Calculated properties

Within RPBE, the (100) facet of ThCr2Si2-type Pd2LaAs2 (6.4 Å film) is found to have a work function φ of 3.68 eV.